Computed values

BaNiZrS3 (space group Cmcm) by DFT-r2SCAN => CIELAB lightness 67, CIE 1976 a* coordinate 2, color parameter b* 2, CIELAB chroma C* 3
VPd4Au (space group Pmmm) by DFT-r2SCAN => Bader volume averaged over V sites 10.4 Å^3, Bader volume averaged over Pd sites 15.7 Å^3, Bader volume averaged over Au sites 17.2 Å^3
LaMg4Al2 (space group Cmmm) by DFT-r2SCAN => interband ε2 at 0.5 eV 49, interband ε2 at 0.75 eV 37, interband ε2 at 1 eV 31, interband ε2 at 1.25 eV 31, interband ε2 at 1.5 eV 38, interband ε2 at 2 eV 24
PbO2 (space group P21/m) by r2SCAN+rVV10 => avg. Bader charge (Pb) 1.56 e, avg. Bader charge (O) -0.78 e
TiInBi (space group Fddd) by DFT-r2SCAN => avg. Bader charge (Ti) 0.97 e, avg. Bader charge (In) -0.38 e, avg. Bader charge (Bi) -0.58 e
CdSiAsP (space group Cc) by r2SCAN shifted to the HSE06 gap => principal refractive index at 589 nm (axis inclined 24° to c) 3.61, refractive index n along [010] at λ = 589 nm 3.63, index of refraction at 589 nm along a principal axis tilted 61° from a 3.71
Tl2AuF8 (space group C2/m) by DFT-HSE06 => calculated minimum vertical gap between the valence and conduction bands 1.36 eV
Tl4SeI2 (space group Pbam) by r2SCAN+rVV10 => formation energy from the elements -0.55 eV/atom